compound	space group	system	measured	method	remark	result
orthorhombic NiSi	Pnma, #62	(101) slab, outer planes as cut: Ni/Ni/Si/Si at depths of 0.0/0.1/0.2/0.8 Å, axes: 5.2 × 3.4 × 5.6 Å	NiSi (Pnma): work function = 4.82 eV	r2SCAN+rVV10//rev-vdW-DF2	not checked against measurements	work function 4.85 eV
Mn at the coherent interface of Cu(111) with two sheets of h-BN	-	most stable site, one solute atom per 0.66 nm², matched at 1:1 surface cells, rotated by 0°, BN strained by 0.7% and 0.7%	-	r2SCAN+rVV10	an idealized interface, with no sites tried inside the BN	shortest Mn-Cu distance from the solute 2.57 Å; shortest Mn-N distance from the solute 2.79 Å; shortest Mn-B distance from the solute 3.20 Å; Bader charge of the Mn solute 0.72 e; Hirshfeld magnetic moment of the Mn solute 4.16 μB; Voronoi volume of the Mn solute 14.5 Å³